{"formula": "monolayer α-In₂Se₃ (tetrahedral side up) sliding over monolayer α-In₂Se₃ (tetrahedral side down) from the AbBcA BaCcB to the AbBcA CbAaC configuration", "case": "biaxial strain ε = -4%, site order: bottom to top, uppercase = anion", "xc": "optB86b-vdW", "remark": "the same calculation in r2SCAN+rVV10 missed its lab check; a layer's own planes slip at some shifts, so it may keep its form only by symmetry; sensitive to the choice of valence shells", "width of a shear domain wall (Frenkel-Kontorova model) [nm]": 3.62}
{"formula": "a parallel bilayer of BN sliding from Ab Bc to Ab Ca stacking", "case": "under a vertical pressure of 4 GPa, sites lettered from the bottom, anions in capitals", "xc": "r2SCAN+rVV10", "remark": "this method missed its lab check", "width of a shear domain wall (Frenkel-Kontorova model) [nm]": 4.76}